When AuCoFe₃Pd in No. 38 is calculated with DFT-PBEsol, the average DOS within approximately ±0.2 eV of the Fermi level is 0.675 states/eV per atom and the highest spin moment of any atom is 2.835 μ_B.

When L12 Pt₃Zn in No. 221 is calculated with DFT-PBE, the average DOS within approximately ±0.2 eV of the Fermi level is 0.897 states/eV per atom.

When Cd₅Mg₃ in No. 156 (-1.5% axial strain in the [11̄00] direction) is calculated with DFT-PBEsol, the average DOS within approximately ±0.2 eV of the Fermi level is 0.352 states/eV per atom and the uniaxial tensile stress (negative in compression) is -0.321 GPa.

When HgS₂Sn in No. 123 is calculated with WC, the average DOS within approximately ±0.2 eV of the Fermi level is 0.238 states/eV per atom.

When AuSbTe2 in R3m (-1.5% biaxial strain in the (0001) plane, other dimensions held) is calculated with DFT-PBE, the average DOS within approximately ±0.2 eV of the Fermi level is 0.583 states/eV per atom, the mean Fermi velocity ⟨vF⟩ is 8.510 10⁵ m/s and the avg. in-plane stress (+ = tension) is -1.767 GPa.

When Pt₂Se₆V in No. 164 is calculated with rev-vdW-DF2, the average DOS within approximately ±0.2 eV of the Fermi level is 0.405 states/eV per atom, the spin polarization near EF is 67.33 % and the highest spin moment of any atom is 1.452 μ_B.

We ran DFT (LDA) on Cd₂SeTe in No. 166 and found that its average DOS within approximately ±0.2 eV of the Fermi level is 0.329 states/eV per atom and its mean Fermi velocity ⟨vF⟩ is 5.011 10⁵ m/s.

We ran DFT-PBEsol on Co₃Ni₃PdZn in No. 99 (-1% (110) biaxial strain) and found that its average DOS within approximately ±0.2 eV of the Fermi level is 1.207 states/eV per atom, its spin polarization near EF is -73.18 %, its highest spin moment of any atom is 1.733 μ_B, its strain-induced change in total energy is 2.020 meV/atom and its avg. in-plane stress (+ = tension) is -2.600 GPa.

We ran r²SCAN+D3(BJ) on GaNaS₂ in No. 187 and found that its average DOS within approximately ±0.2 eV of the Fermi level is 0.610 states/eV per atom.

When NbSiC2 in P63mc (at 20 GPa) is calculated with DFT-r2SCAN, the average DOS within approximately ±0.2 eV of the Fermi level is 0.362 states/eV per atom.

We ran r²SCAN+rVV10 on Sn2Pb3Si3 in Pm and found that its average DOS within approximately ±0.2 eV of the Fermi level is 0.257 states/eV per atom.

When NbSi₂Ti in No. 65 is calculated with DFT-PBE, the average DOS within approximately ±0.2 eV of the Fermi level is 0.518 states/eV per atom.

When Ag₃BiGaNi₃ in No. 25 (pressurized to 5 GPa) is calculated with DFT-PBE, the average DOS within approximately ±0.2 eV of the Fermi level is 0.557 states/eV per atom.

When CCr₂NNb₂ in No. 99 (-3% axial strain in the [100] direction) is calculated with DFT-r2SCAN, the average DOS within approximately ±0.2 eV of the Fermi level is 0.372 states/eV per atom, the strain-induced change in total energy is 15.18 meV/atom and the uniaxial tensile stress (negative in compression) is -14.88 GPa.

We ran DFT-PBEsol on Ni₃Pd₂PtSi₂ in No. 6 and found that its average DOS within approximately ±0.2 eV of the Fermi level is 0.497 states/eV per atom.

We ran DFT-PBE on C₄Mo₃Ta in No. 65 and found that its average DOS within approximately ±0.2 eV of the Fermi level is 0.552 states/eV per atom.

We ran DFT-PBEsol on C₃Nb₄Ta₂ in No. 164 (remark: doubtful) and found that its average DOS within approximately ±0.2 eV of the Fermi level is 0.340 states/eV per atom.

When Cu₃NiPt in No. 160 (+1% (0001) biaxial strain) is calculated with DFT (LDA), the average DOS within approximately ±0.2 eV of the Fermi level is 0.788 states/eV per atom, the spin polarization near EF is -37.18 % and the highest spin moment of any atom is 0.351 μ_B.

When Hf₃MoN₄ in No. 44 is calculated with rVV10, the average DOS within approximately ±0.2 eV of the Fermi level is 0.359 states/eV per atom.

We ran DFT (LDA) on BiCs₂CuI₆ in No. 123 (remark: doubtful) and found that its average DOS within approximately ±0.2 eV of the Fermi level is 0.195 states/eV per atom.

When HNiO₂ in No. 63 is calculated with DFT (LDA), the average DOS within approximately ±0.2 eV of the Fermi level is 0.315 states/eV per atom.

We ran DFT-PBEsol on B₂CoFe in No. 119 (under uniaxial strain of +2% in the [100] direction, other dimensions fixed) and found that its average DOS within approximately ±0.2 eV of the Fermi level is 0.565 states/eV per atom, its spin polarization near EF is -46.13 %, its highest spin moment of any atom is 1.558 μ_B, its strain-induced change in total energy is 4.228 meV/atom and its uniaxial tensile stress (negative in compression) is 8.670 GPa.

When CaO₆Ru₂Sr in No. 38 (-3% axial strain in the [010] direction) is calculated with DFT-PBE, the average DOS within approximately ±0.2 eV of the Fermi level is 0.730 states/eV per atom.

We ran rSCAN on Mg3Sn in Pm-3m and found that its average DOS within approximately ±0.2 eV of the Fermi level is 0.373 states/eV per atom and its mean Fermi velocity ⟨vF⟩ is 9.823 10⁵ m/s.

We ran PBE+D3(BJ) on Cl₂MoP₂W in No. 187 and found that its average DOS within approximately ±0.2 eV of the Fermi level is 0.734 states/eV per atom.

When GeIrNi₃Si₃ in No. 6 is calculated with DFT-PBEsol, the average DOS within approximately ±0.2 eV of the Fermi level is 0.279 states/eV per atom.

When Al₄NP₂Sb in No. 25 is calculated with DFT-PBE, the average DOS within approximately ±0.2 eV of the Fermi level is 0.108 states/eV per atom.

We ran DFT-r2SCAN on rock-salt ScS in Fm-3m (+4.5% biaxial strain in the (111) plane, other dimensions held) and found that its average DOS within approximately ±0.2 eV of the Fermi level is 0.576 states/eV per atom, its mean Fermi velocity ⟨vF⟩ is 6.666 10⁵ m/s, its strain-induced change in total energy is 47.10 meV/atom and its avg. in-plane stress (+ = tension) is 8.812 GPa.

When V3Sb2Se3 in P-62m (+1.2% uniaxial strain along [0001]) is calculated with DFT-PBEsol, the average DOS within approximately ±0.2 eV of the Fermi level is 0.775 states/eV per atom, the spin polarization near EF is 54.15 %, the highest spin moment of any atom is 1.221 μ_B, the strain-induced change in total energy is 0.582 meV/atom and the uniaxial tensile stress (negative in compression) is 0.777 GPa.

When cubic zirconium nitride is calculated with DFT-PBE, the average DOS within approximately ±0.2 eV of the Fermi level is 0.336 states/eV per atom.

We ran SCAN on silver and found that its average DOS within approximately ±0.2 eV of the Fermi level is 0.254 states/eV per atom, its mean Fermi velocity ⟨vF⟩ is 14.78 10⁵ m/s, its GH is 31.92 GPa, its isotropic Young's modulus in the Voigt–Reuss–Hill (VRH) scheme is 87.42 GPa, its second-order elastic constant C11 is 138.2 GPa and its second-order elastic constant C12 is 98.53 GPa. In experiments on it, the shear modulus is 27 GPa (approximate), the Young's modulus is 83 GPa (bulk reference value), the C11 is 124 GPa (A1, single crystal, 298 K, adiabatic) and the C12 is 90.7 GPa (fcc, single crystal, 298 K, adiabatic).

We ran DFT-PBEsol on AlB2-type TaB2 in P6/mmm and found that its average DOS within approximately ±0.2 eV of the Fermi level is 0.335 states/eV per atom and its mean Fermi velocity ⟨vF⟩ is 8.657 10⁵ m/s.